At the DFT (r2SCAN) level, TmZn12 in I4/mmm shows a 5d orbital population per Tm atom (occupied states) of 3.2, a thulium 5d band centre (filled states only, Fermi level at zero) of -2.29 eV, a 3d orbital population per Zn atom (occupied states) of 10 and a zinc 3d band centre (filled states only, Fermi level at zero) of -7.87 eV.

According to DFT (r2SCAN), ordered FeSe0.5S1.5 in Pm has a K/G of 1.18, a v_l of 7.46 km/s, a shear-wave speed c_s of 4.71 km/s, a mean sound velocity v_m of 5.18 km/s, a Debye temperature θ_D of 636 K and a glass limit of κ_lat of 1.6 W m-1 K-1.

At the DFT (r2SCAN) level, SrZn6Ga2 in P4/mmm shows a spectral position of the reflectivity minimum of 690 nm and a reflectance at the local minimum of the reflection spectrum of 60 %.

At the DFT (r2SCAN) level, AtHLi2O in Pnma shows an electric field gradient (EFG) V_zz at lithium nuclei of 0.21 ×10²¹ V/m², a Li-site field-gradient asymmetry parameter of 0.88, a magnitude of C_Q(Li) of 0.206 MHz, a highest Li NQR frequency of 0.115 MHz, an electric field gradient (EFG) V_zz at oxygen nuclei of 12.5 ×10²¹ V/m² and an O-site field-gradient asymmetry parameter of 0.06.